reaction Rh(acac)(CO)2* → Rh(CO)2* + acac* on Rh(111) precovered with 5.1 O per nm², 1.57 nm² cell, acac: acetylacetonate | r2SCAN+rVV10//rev-vdW-DF2 (remark: the same calculation in rev-vdW-DF2 missed its lab check on clean surfaces' barriers; the barrier may be too high, as the path starts above the reactants' lowest state; the slab's lower magnetic state isn't used) | activation barrier from the adsorbed reactant 1.45 eV | energy of the transition state relative to the gas-phase reactant -1.76 eV | energy of the transition state less that on the clean surface, both relative to the gas 1.24 eV
O-covered Mo(110) (0.50 ML, threefold sites, 2×1), O atom (in CO; bonded to C) of reacted tricarbonyl(1,3-cyclohexadiene)ruthenium (split into C8H8O2Ru (on Mo and O) and CO (on Mo)), adsorbed at a surface density of 0.89 × 10¹⁴ per cm² | r2SCAN ΔSCF on r2SCAN+rVV10 geometries (remark: its lab check passed, but had no case like this; other products may be lower) | core-level O 1s binding energy (from the Fermi level, calibrated to one measured line) 531.28 eV
pair of neutral Li and Mg atoms in vacuum, lowest-energy state found, classical scattering from the repulsive branch, as a function of c.m. collision energy | scalar-relativistic ωB97M-V (remark: not checked against measurements) | momentum-transfer cross section (at 100 eV) 1.31 Å² | momentum-transfer cross section (at 300 eV) 0.593 Å² | momentum-transfer cross section (at 1000 eV) 0.184 Å² | momentum-transfer cross section (at 3000 eV) 0.0558 Å²
amorphous SiO2 surface with 1.4 free OH/nm², etch step (*O)3Si(OH) + HCl(g) → (*O)2SiCl(OH) + *OH (HCl breaking the Si-O back bond), reacting Si initially has O nearest neighbors at 1.62, 1.64, 1.64 and 1.66 Å and loses its bond to the one at 1.66 Å, 1.45 nm² cell | transition-state theory on RPBE//r2SCAN+rVV10 (remark: r2SCAN+rVV10 missed its lab check on barriers; one patch of a glass that a learned potential made; one site of one small amorphous model; other bonds change too; the surface is metastable, as it has a lower form) | log10 of the rate of crossing the barrier in s⁻¹ (from the gas at 1 Torr, per free site, 25 °C) -19.4 | log10 of the rate of crossing the barrier in s⁻¹ (from the gas at 1 Torr, per free site, 250 °C) -10.2 | log10 of the rate of crossing the barrier in s⁻¹ (from the gas at 1 Torr, per free site, 600 °C) -5.3
hydroxylated monoclinic HfO2(001), with 7.6 bridging OH per nm², after adsorbing 5.7 HF per nm², 1.05 nm² cell | RPBE//r2SCAN+rVV10 (remark: a rebuilt layer, which a real surface needn't reach) | shift of the vacuum level from the unmodified surface (against the potential deep in the slab) -0.24 eV
cubic Al2Sc (Fd-3m, No. 227), migration of a lattice Sc atom into a neighboring V_Sc site, jump vector (0.25, 0.25, 0.25) in fractional coordinates, jump length 3.27 Å | DFT-PBEsol (remark: not checked against measurements) | energy barrier 0.90 eV
amorphous multicomponent oxide with In, Ga and Zn cations in a mole ratio of 2:3:1, Ga atom (bonded to 4 O; 3.86 Å from the defect) at an O vacancy holding one H (charge -1; as H on metal; the missing O was bonded to 2 In, 1 Ga and 1 Zn; nearest metals In at 1.5 Å, In at 1.8 Å, In at 2.6 Å, In at 2.8 Å and Ga at 3.4 Å) | DFT-r2SCAN (remark: not checked against measurements; a learned potential made the glass; metals trap two of the electrons, and in HSE06 such forms are almost never as stable as charge +1; without the cell's charged background, about 0.2 eV higher per unit of positive charge; with the core hole its sign may differ) | initial-state Ga 1s binding-energy shift (relative to its element's mean in the defect-free film) -0.17 eV | initial-state Ga 1s binding-energy shift (relative to the same atom without the defect) 0.15 eV
an As dangling bond (backed by two Ga and one Al) near the interface of Al2O3 on As-terminated GaAs(001), 1.0 Å into the GaAs from interface 2, the lower As-terminated (001) face of GaAs against Al2O3, total charge +1, reaction: As-H + H on an anion → bare As + H2 | r2SCAN + harmonic transition-state theory (remark: one path at one site in one model; the bonds that change differ from those named; an end point may not be fully relaxed; more than one step, with one saddle converged; a lower spin state wasn't relaxed; only H's modes are counted, with one too many at the saddle; no tunnelling; not checked against measurements) | kinetic isotope effect on the reverse rate, hydrogen over deuterium (at 125 °C) 1.1 | kinetic isotope effect on the reverse rate, hydrogen over deuterium (at 400 °C) 1.0
amorphous multicomponent oxide with In, Ga and Zn cations in a mole ratio of 10:1:1, O atom (bonded to 3 In and 1 Ga; 2.35 Å from the defect) at an O vacancy (charge 0; the missing O was bonded to 2 In and 1 Ga; nearest metals In at 1.7 Å, In at 1.8 Å, Ga at 2.2 Å, In at 3.6 Å and Zn at 3.8 Å) | LAK on r2SCAN geometries (remark: such values missed their lab check; a learned potential made the glass; it may ionize in a larger cell) | quadrupole coupling C_Q of ¹⁷O 2.62 MHz
an adlayer of BH on Cu(111), 0.9 nm² cell | rev-vdW-DF2 | work function (1.1 per nm²) 5.09 eV | mean Bader charge per adsorbate (1.1 per nm²) -0.03 e | work function (6.7 per nm²) 5.08 eV | mean Bader charge per adsorbate (6.7 per nm²) -0.11 e | work function (11.1 per nm²) 5.62 eV | mean Bader charge per adsorbate (11.1 per nm²) -0.11 e
(2×2)-O/Ru(0001) (0.25 ML, hcp hollow), C atom (bonded to 3 H and Si; C-Si 1.89 Å) of intact adsorbed SiMe3(NEt2), adsorbed at a surface density of 0.99 × 10¹⁴ per cm² | RPBE ΔSCF on r2SCAN+rVV10 geometries (remark: not checked against measurements) | core-level C 1s binding-energy shift (relative to C bonded to 3 H and Si in gaseous SiMe3(NEt2), after adding the adsorbate-free surface's work function) -0.97 eV
N at the Cu(111)/TaN(0001) coincidence interface with Ta-terminated WC-type TaN, Γ = 1/0.66 atoms/nm², 4:3 interface supercell, twisted by 30°, TaN lattice strained -0.6% and -0.6% | RPBE (remark: not checked against measurements; an idealized interface, with no sites tried inside the TaN) | segregation energy from an interstitial site in bulk Cu (negative if bound) (most stable site) -2.75 eV
a stack of HfO2 on GaN(0001), interface 1, the Ga face, (0001), of GaN against HfO2 | DFT-r2SCAN (remark: one small model of the interface; the same calculation in HSE06 missed its lab check) | valence band offset (VBM of GaN less that of amorphous HfO2) 0.83 eV | conduction band offset (CBM of amorphous HfO2 less that of GaN) 1.25 eV
clean surface of InGaZnO4 in the amorphous phase, C atom (in CH3; bonded to 3 H, and to 2 Zn of the surface) of the adsorbed product of the step AlMe2* → AlMe* + Me* (earlier: AlMe3 monomer dissociates at its bond to Me), adsorbed at a surface density of 0.86 × 10¹⁴ per cm² | HSE06 ΔSCF on r2SCAN+rVV10 geometries (remark: its lab check passed, but had no case like this; one small patch, and a learned potential made the glass; the product may have lower forms) | core-level C 1s binding energy (from the vacuum level of the adsorbate-free surface, calibrated to one measured line) 290.06 eV
gas-phase negative ion formation via e⁻ + CClI2 → CClI + I⁻ | PBE0-D3(BJ)//ωB97X-D3(BJ) (remark: not checked against measurements) | thermochemical threshold energy at 0 K -0.97 eV
substitutional Si on Mo sites at the (103)[010] symmetric tilt grain boundary of C11b-MoSi2, substituting on the most open Mo site, one antisite atom per 0.99 nm² | DFT-r2SCAN (remark: not checked against measurements) | segregation energy from a substitutional site in bulk MoSi2 (negative if bound) -1.28 eV
the gas-phase dissociation AuCl(C2H4) → AuCl + C2H4 | r2SCAN-D4//ωB97X-D3(BJ) (remark: not checked against measurements) | bond dissociation energy at 0 K 2.34 eV
gas-phase dissociation Si(vinyl)Cl → SiCl + C2H3 | r2SCAN-D4//ωB97X-D3(BJ) (remark: not checked against measurements) | bond dissociation energy at 0 K 3.36 eV
wet-etch step in which aqueous OH⁻ breaks the Si-H bond of SiGeSn (modeled as the cluster Si(SiH3)(SnH3)(OH)-H), associative attack at 1 molar etchant, with 3 more water molecules included explicitly | ωB97M-V/SMD//B3LYP-D4 (remark: this method missed its lab check) | Gibbs energy barrier at 25 °C (largest rise from the reactants or any minimum reached first) 55.3 kJ/mol | log10 of the Eyring rate per bond in s⁻¹ (25 °C, 1 mol/L of etchant) 3.1 | log10 of the second-order Eyring rate constant per bond in L mol⁻¹ s⁻¹ (25 °C, dilute limit) 6.2
one Na atom on free-standing monolayer 1H-MoSe2 with O in place of one Se of the upper face | HSE06+rVV10 on r2SCAN+rVV10 geometries (remark: the same calculation in r2SCAN+rVV10 missed its lab check) | binding energy (at its deepest site, against the free atom, positive if bound) 1.68 eV | energy relative to the free atom (at the transition state for passing through) 3.46 eV | energy relative to an adatom on the pristine sheet (at its deepest site) -0.52 eV | energy relative to an adatom on the pristine sheet (at the transition state for passing through) 4.62 eV
electron-impact ion-pair formation from gas-phase ZrCl2(NH2) giving ZrCl(NH2)⁺ and Cl⁻ | B2GP-PLYP-D3(BJ)//ωB97X-D3(BJ) (remark: not checked against measurements) | thermochemical threshold energy at 0 K 8.50 eV
gas-phase dissociation GaMe2(OH2) → GaMe(OH2) + CH3 | B2GP-PLYP-D3(BJ)//ωB97X-D3(BJ) (remark: not checked against measurements) | bond dissociation energy at 0 K 1.47 eV
orthorhombic LaPtAl (Pnma, No. 62), r2SCAN cell and atomic positions, with c > a > b | LAK | product ρλ of resistivity and mean free path (constant mean free path, along a) 27.3 ×10⁻¹⁶ Ω m² | product ρλ of resistivity and mean free path (constant mean free path, along b) 28.6 ×10⁻¹⁶ Ω m² | product ρλ of resistivity and mean free path (constant mean free path, along c) 41.1 ×10⁻¹⁶ Ω m² | product ρλ of resistivity and mean free path (constant mean free path, from the conductivity's mean over directions) 31.3 ×10⁻¹⁶ Ω m²
interstitial Cl in non-crystalline In-Ga oxide of metal ratio In:Ga = 1:2, for EF at the CB minimum and ½Cl2 as the reservoir, at the position where Cl settles at charge -1 as chloride, with bond distances of 2.45 Å to Ga and of 2.50 and 2.67 Å to In | DFT-r2SCAN (remark: a learned potential made the glass; not checked against measurements; one site in one model; includes a lasting rearrangement of the glass) | formation energy (charge -1) -0.46 eV
CoSi2(111) without adsorbates, its outer trilayer consisting of one Co plane between two Si planes, Cl atom (in Cl3Ta; bonded to Ta, and to Co and Si of the surface) of reacted TaCl5 (split into Cl3Ta (on Co and Si), Cl (on Si) and Cl (on Co and Si)), adsorbed at a surface density of 0.91 × 10¹⁴ per cm² | r2SCAN ΔSCF on r2SCAN+rVV10 geometries (remark: not checked against measurements; other products may be lower) | core-level Cl 2p3/2 binding-energy shift (relative to Cl bonded to Ta in gaseous TaCl5, the mean over its unlike such atoms, after adding the adsorbate-free surface's work function) -1.31 eV | initial-state part of the Cl 2p3/2 shift (relative to Cl bonded to Ta in gaseous TaCl5, the mean over its unlike such atoms, after adding the adsorbate-free surface's work function) 1.33 eV | final-state (screening) part of the Cl 2p3/2 shift (relative to Cl bonded to Ta in gaseous TaCl5, the mean over its unlike such atoms, after adding the adsorbate-free surface's work function) -2.64 eV
TiN (Fm-3m), free-standing 1.8 nm thick (110) film, 12 atomic layers, 300 K, current along [1-10] | PBEsol on rescaled r2SCAN geometries (remark: not checked against measurements; functionals differ widely on its moments) | ballistic conductance per width (Fermi level shifted by -0.2 eV) 16.8 G₀/nm | ballistic conductance per width (Fermi level shifted by -0.1 eV) 17.0 G₀/nm | ballistic conductance per width (Fermi level shifted by +0.1 eV) 19.6 G₀/nm | ballistic conductance per width (Fermi level shifted by +0.2 eV) 20.3 G₀/nm
an SnS-type monolayer of GeSe, at -2% strain along the armchair axis with the other axis held, relaxed from a polar start | DFT-PBEsol (remark: not checked against measurements) | 2D stress along the armchair axis (positive if tensile) -0.75 N/m | 2D stress along the zigzag axis (positive if tensile) -0.52 N/m
β-Si3N4(0001) with OH and NH coverages of 6.0 and 6.0 nm⁻², etch step (*N)2SiF2 + H2O(g) → (*N)SiF2(OH) + *NH (H2O breaking the Si-N back bond; once the site has reacted with 1 HF; the site also has a dative bond to *NH2), 1.50 nm² supercell | RPBE//r2SCAN+rVV10 (remark: not checked against measurements; other bonds change too; the surface is metastable, as it has a lower form) | reaction energy (from the separated reactants to the product, at the best site found) -1.29 eV
intralayer Ti interstitial in free-standing monolayer 1T-HfS2 | r2SCAN+rVV10 (remark: depends on the cell's size; a carrier spreads over the cell; the same atoms are lower as another defect; not checked against measurements) | formation energy when neutral (from hcp Ti) 1.75 eV
Br atom elimination from BCl2Br upon gas-phase electron capture to leave the BCl2⁻ anion | PBE0-D3(BJ)//ωB97X-D3(BJ) (remark: not checked against measurements) | thermochemical threshold energy at 0 K 3.07 eV
Σ39 (111) twist grain boundary in fcc Al | DFT-r2SCAN (remark: this method missed its lab check) | grain boundary energy 0.319 J/m² | excess volume per area 0.20 Å
amorphous In-Ga-Zn oxide (In:Ga:Zn = 1:4:1), Ga atom (bonded to 6 O; 3.73 Å from the defect) at interstitial H (charge -1; as H on metal; nearest metals Ga at 1.6 Å, Ga at 1.7 Å, Ga at 2.9 Å, Ga at 3.1 Å and Ga at 3.2 Å) | LAK on r2SCAN geometries (remark: such values missed their lab check; a learned potential made the glass; usually not the lowest form at this charge; the sign means little, as η is near 1) | quadrupole coupling C_Q of ⁷¹Ga -12.7 MHz